Calculated properties

Crystal; Space group; Case; Theory; Remark; Result
Al4Ge3Os8Si6; Cc; (010)-oriented surface; PBEsol; -; surface energy per unit area 2.38 J m⁻²
S2ScTl; P6_3/mmc; -; r2SCAN; -; net magnetic moment μ 0.00 μB/atom
Cu5Te4; Pmm2; wavelength: 633, thickness: 10; r2SCAN; -; "colour coordinate a* 30; CIELAB b* -9; C* 31; α_sol (flat surface) 50 %; visible light transmittance of a film 10 nm thick 76 %; hyperbolic bandwidth 0.03 eV"
Rb3LuGe2O7; P63/mmc; (10-14) surface; r2SCAN; perhaps lowered by a distortion; surface energy per unit area 0.92 J m⁻²
CaN2W; P2_1/m; -; r²SCAN, Reuss's bound at 300 K; -; B_R (300 K, r2SCAN) 206.5 GPa
InLiPtTi; F-43m; -; r2SCAN; -; "phonon mean free path at 50% cumulative lattice thermal conductivity at 300 K (BTE, r2SCAN) 12.0 nm; r2SCAN BTE 4ph share of heat-carrying phonon scattering at T = 300 K 39.3 %"
Mg8Cu2AgIn3; P4/mmm; -; the RPA on formation and cohesion (on r²SCAN's orbitals); -; E_coh (RPA) 2.06 eV atom⁻¹
GaGeO6Sr2; Fm-3m; -; r²SCAN+rVV10, from the Fermi surface; -; average unscreened plasma frequency 2.16 eV
ordered In0.5Ga12.5N2; R-3m; -; r2SCAN; -; "ρ 5.46 g/cm3; energy above the lowest-energy combination of other phases 202 meV per atom; cohesive energy of the solid 3.06 eV atom⁻¹; total DOS at the Fermi energy 0.09 per eV per atom"
InSiPS; P63mc; -; HSE06; -; "n-type Fermi surface complexity factor N_v*K* from HSE06 14.7; minimum eigenvalue of the electron effective mass tensor at the HSE06 level 0.29 m_0; HSE06 conduction-band effective mass in the heavy-mass direction 1.20 m_0; minimum same-k energy spacing from the lowest conduction band to the next near the conduction band minimum in HSE06 0.00 eV; assured electron complexity factor (HSE06) 14.7; assured electron density-of-states effective mass (HSE06) 2.31 m_0"
LiSc2O3; Cmmm; -; r2SCAN; -; "shear modulus μ 119 GPa; Young modulus 292 GPa"
AlLaN2; I-42d; -; r2SCAN; -; "shear modulus μ 59.9 GPa; Young modulus 157 GPa"
GaO4Sb; P2_1/c; temperature: 300; Boltzmann equation in PET-MAD, on a structure that the potential relaxed and DFT didn't; -; "orientationally averaged κ_ph at T = 300 K from the BTE with MLIP force constants 19.08 W/mK; κ_L along the highest-κ_L direction (BTE, MLIP, 300 K) 24.22 W/mK; MLIP-BTE phonon thermal conductivity at 300 K, minimised over all directions 15.63 W/mK; MLIP-based Boltzmann-transport lattice thermal conductivity anisotropy (highest/lowest direction) at 300 K 1.55; isotopically pure mean κ_L at 300 K (MLIP, BTE) 19.27 W/mK; mean relative phonon linewidth at 300 K (BTE, machine-learning potential) 1.12 %"
As2S2Te; P2_1; -; HSE06; -; "calculated min. direct gap 2.11 eV; calculated SOC-corrected band gap 1.98 eV"
Ag3Au2Rb; Cmmm; -; r2SCAN; -; volume per atom 22.1 Å³ per atom
F6KTi2; Fm-3m; -; r2SCAN; -; net magnetic moment μ 0.33 μB/atom
CrMnO6V; P2_1; -; r²SCAN+U; -; ΔH_f -2.15 eV atom⁻¹
Be7N6Si; P-4m2; temperature: 300; r2SCAN; -; c-axis lattice thermal conductivity at 300 K from the Boltzmann transport equation with r2SCAN 12.71 W/mK
FeO4Sb; Cmmm; temperature: 300; r²SCAN+U; without scattering by spins; "lattice thermal conductivity along the most conductive direction at 300 K (BTE, r2SCAN+U) 41.77 W/mK; directionally averaged isotopically pure lattice thermal conductivity κ_lat at 300 K from the Boltzmann transport equation with r²SCAN+U 29.42 W/mK; κ_L along a at 300 K (BTE, r2SCAN+U) 18.26 W/mK; r2SCAN+U phonon thermal conductivity in the b direction at 300 K from the Boltzmann transport equation 27.59 W/mK; phonon thermal conductivity in the c direction at 300 K from the BTE with r2SCAN+U force constants 41.77 W/mK"
MoSeS; P-6m2; -; r²SCAN+D4; -; ΔH_f -0.86 eV atom⁻¹
Ca2Sc4Se5Si; P2/m; (101)-oriented surface; r2SCAN; -; surface energy per unit area 0.60 J m⁻²
NNbO3Ti; P2_1; -; r2SCAN; -; "shear modulus μ 114 GPa; Young modulus 294 GPa"
AgAu6Cu6; I4/mmm; -; r2SCAN; -; "shear modulus μ 30 GPa; Young modulus 85 GPa"
Be3MgS4; I-42m; -; r2SCAN; -; "shear modulus μ 47 GPa; Young modulus 120 GPa"
CaN3O3ScTa2; R3; (10-11)-oriented surface; r2SCAN; -; surface energy per unit area 1.71 J m⁻²
AlPo6Y3; Cmc2_1; -; r2SCAN; -; "ρ 7.23 g/cm3; energy above the lowest-energy combination of other phases 77 meV per atom; cohesive energy of the solid 3.93 eV atom⁻¹"
Cd2SSe7Si3; P1; bands: hse06, direction: fastest, kelvin: 300, field: 100, length: 50; ensemble Monte Carlo (on r²SCAN's valleys corrected by HSE06); -; "electron v_d,max 1.07 10⁷ cm/s; applied field needed to bring electrons to 90% of their highest drift velocity 88 kV/cm; electron drift velocity v_d at E = 100 kV/cm 1.02 10⁷ cm/s; average energy per electron in an electric field of 100 kV/cm 0.121 eV; average electron velocity over the first 50 nm at 100 kV/cm 1.02 10⁷ cm/s; MC-simulated electron mobility μ_n along the applied field 170 cm²/Vs"
O2Ta; C2/m; -; r²SCAN+rVV10; -; "shear modulus μ 65 GPa; Young modulus 175 GPa"
CdHgInNaTe4; I-4; -; r2SCAN; -; net magnetic moment μ 0.00 μB/atom
CdZnO2; P3m1; (11-20) surface; r2SCAN; -; surface energy per unit area 0.89 J m⁻²
Re3TiW6; P4/nmm; -; r2SCAN; -; ΔH_f -0.15 eV atom⁻¹
MgN4Ta3; P-3m1; -; r2SCAN; -; "ρ 12.39 g/cm3; energy above the lowest-energy combination of other phases 176 meV per atom; cohesive energy of the solid 6.81 eV atom⁻¹; total DOS at the Fermi energy 0.40 per eV per atom"